formula & symmetry & case & method & remark & result \\
\hline
HfTiPtS6 & P3m1 & Se(S) (site 6 of 6), substitution level 1/24 & r2SCAN0 & - & calculated widest band gap in the vicinity of the Fermi level 1.703 eV; calculated occupied-unoccupied gap 1.703 eV \\
Ga6AlP3As4 & Imm2 & neutral Al-on-P antisite (site 3 of 3), 28-atom cell, from the pure elements & DFT-LDA & doubtful: it includes the strain energy of another functional's geometry & formation energy E_f 2.5 eV \\
SnSi6C2Ge5 & R3m & Pb substituting for Si (site 5 of 6), 1 in 18 & mBEEF & - & near-Fermi-level density of states (DOS, window half-width ≈ 0.4 eV) 0.048 states/eV per atom \\
GdVO4 (gadolinium vanadate) & I4_1/amd & Br(O), substitution level 1/24 & r2SCAN meta-GGA & - & substitution energy E_sub 4.3 eV \\
LaSc3O6 & R3 & Zr substituting for La, 1 in 4 & GGA-PBEsol & - & total magnetization of the cell 1 μB; highest spin moment of any atom 0.215 μB \\
HfBiTe & R-3m & - & optB88-vdW & - & near-Fermi-level density of states (DOS, window half-width ≈ 0.2 eV) 0.462 states/eV per atom \\
La2Pd4Sn3Ge & C222 & Mg(Sn) (4-fold site), substitution level 1/9 & SevenNet-l3i5 (machine-learned potential) & - & substitution energy E_sub 0.1 eV \\
C15 LaFe2 & - & La(Fe)^{0}, simulation box of 24 atoms & r2SCAN meta-GGA & - & mean outward NN displacement Δr around the defect 0.198 Å; greatest distance moved by any host atom 0.238 Å \\
1T-HfS2 & P-3m1 & sheet, 3 layers & rev-vdW-DF2 & - & effective mass of electrons 0.44 m₀ \\
Hg8SeTe7 & P-42m & Sb substituting for Te (site 2 of 4), 1 in 14 & DFT-LDA & doubtful: it includes the strain energy of another functional's geometry & substitution energy E_sub 0.7 eV \\
Zr6N & C2/m & - & HSE06 hybrid DFT & - & near-Fermi-level density of states (DOS, window half-width ≈ 0.4 eV) 0.571 states/eV per atom \\
Ti2Pt2S3Se5 & Pm & - & r2SCAN+D3(BJ) & - & lattice parameter a 6.187 Å; cell length b 3.574 Å; c-axis lattice parameter 11.31 Å; β (conventional cell) 90.03 degrees \\